* Rb2SrSn2S4 [C2/m]: PBEsol ΔEf -1.11 eV per atom
* rhombohedral PdAu6 [R-3m, rhombohedral]: PBEsol ΔEf -0.02 eV per atom
* Sc5Bi4Te [I4/mmm]: SevenNet-0 (machine-learned potential) ΔEf -0.82 eV per atom
* hexagonal RbKNaSb [P-6m2, hexagonal]: PBEsol average electron effective mass 0.11 m₀